First-principles data

compound	space group	functional	volume per atom [Å^3/atom]
LaO2	I41/amd	optB88-vdW	21.3